tetragonal Ag<sub>4</sub>CuAl<sub>5</sub> (P4/mmm, No. 123), constrained to the Rh<sub>4</sub>CuAl<sub>5</sub> lattice; BLYP; density of states within about 0.2 eV of the Fermi level 0.305 states/eV per atom
monoclinic ZrTiSe<sub>4</sub> (P2/m, No. 10); OFR2; density of states within about 0.2 eV of the Fermi level 0.113 states/eV per atom
tetragonal Mn<sub>3</sub>Ag<sub>4</sub>In (I4/mmm, No. 139), constrained to the Mn<sub>3</sub>Pd<sub>4</sub>In lattice; r2SCAN; density of states within about 0.2 eV of the Fermi level 0.387 states/eV per atom; spin polarisation near the Fermi level -26.76 %; largest spin moment on one atom 3.982 μB
orthorhombic Hf<sub>3</sub>NbCN<sub>3</sub> (Amm2, No. 38); HSE06; density of states within about 0.2 eV of the Fermi level 0.252 states/eV per atom; shear modulus (Hill average) 175.6 GPa; Young's modulus (Hill average) 435.8 GPa; Poisson's ratio (Hill average) 0.241; longitudinal speed of sound in a polycrystal 6.475 km/s; transverse speed of sound in a polycrystal 3.782 km/s
tetragonal NaAu<sub>5</sub>Zn (I-4m2, No. 119); BLYP (remark: doubtful: the k-mesh, or the interpolation on it, may be too coarse); density of states within about 0.2 eV of the Fermi level 0.259 states/eV per atom
La2YO2 (I4/mmm); r2SCAN; density of states within about 0.2 eV of the Fermi level 1.015 states/eV per atom
TiCuFeAl (F-43m); WC; density of states within about 0.2 eV of the Fermi level 0.792 states/eV per atom; mean Fermi velocity 3.206 10⁵ m/s
Y2AsBi (P4/mmm), on the lattice of Y2AsSb; sX-LDA; density of states within about 0.2 eV of the Fermi level 0.089 states/eV per atom
Mg4ZrAg5 (P4/mmm), +1% biaxial strain in the (110) plane, other dimensions held; vdW-DF3-opt1; density of states within about 0.2 eV of the Fermi level 0.492 states/eV per atom
tetragonal In<sub>5</sub>Sn<sub>3</sub> (P4/mmm, No. 123); optB88-vdW (remark: doubtful); density of states within about 0.2 eV of the Fermi level 0.478 states/eV per atom
MoReSe<sub>4</sub>, two-dimensional crystal; r2SCAN; density of states within about 0.2 eV of the Fermi level 0.506 states/eV per atom
tetragonal FePt<sub>2</sub>Ni (P4/mmm, No. 123); r2SCAN; density of states within about 0.2 eV of the Fermi level 0.905 states/eV per atom; mean Fermi velocity 3.965 10⁵ m/s; spin polarisation near the Fermi level -63.70 %; largest spin moment on one atom 3.363 μB
rhombohedral Sc<sub>2</sub>BiS (R-3m, No. 166); r2SCAN; density of states within about 0.2 eV of the Fermi level 0.497 states/eV per atom; mean Fermi velocity 4.493 10⁵ m/s
rhombohedral NbCo<sub>3</sub>NiAg (R3m, No. 160); OFR2; density of states within about 0.2 eV of the Fermi level 0.911 states/eV per atom; spin polarisation near the Fermi level -38.76 %; largest spin moment on one atom 1.212 μB
Ta3Pt4 (I4/mmm); rSCAN; density of states within about 0.2 eV of the Fermi level 0.453 states/eV per atom
Fe2Li6CuAg (Cm), on the lattice of Fe2Pd6CuAg; PBEsol; density of states within about 0.2 eV of the Fermi level 0.513 states/eV per atom; spin polarisation near the Fermi level -10.30 %; largest spin moment on one atom 2.337 μB